With r2SCAN, of the electrons alone, at long wavelengths, we obtain for Mg<sub>2</sub>CdO<sub>3</sub> [P-3m1] an optical refractive index of 1.943 and a Δn of 0.017.